DFT results

- NbSn3Te5 [No. 63]: r²SCAN+rVV10 computed band gap 0.00 eV
- InPt2Sb [No. 31]: r²SCAN+rVV10 computed band gap 0.00 eV
- Zn2AuInO4 [R-3m]: HSE06 computed band gap 0.88 eV
- MoGd2O5 [No. 83]: r2SCAN computed band gap 0.59 eV
- FePO4 [P-1]: r²SCANh computed band gap 3.60 eV
- BeLi2Cl4 [No. 227]: r²SCAN0 computed band gap 8.31 eV
- Mn4KF12 [No. 148]: r²SCAN+U computed band gap 1.02 eV
- Ir3NiCa4O14 [No. 166]: HSE06 computed band gap 0.00 eV
- Ni2BaCl6 [No. 162]: r²SCAN+U computed band gap 3.34 eV
- Ga2Zn2O5 [No. 12]: r2SCAN computed band gap 1.97 eV
- Cu3VP2 [No. 4]: r²SCAN+rVV10 computed band gap 0.00 eV
- GaCuCs4Te4 [No. 50]: HSE06 computed band gap 2.24 eV
- Ga4Al2Te3S3 [Cmc21]: G0W0 with spin-orbit coupling computed band gap 2.04 eV
- Ir3O5 [No. 47]: r2SCAN computed band gap 0.00 eV
- InCo2Nd [No. 51]: r2SCAN (remark: 4f levels left out) computed band gap 0.00 eV
- Cs3C2Br [No. 8]: HSE06 computed band gap 3.45 eV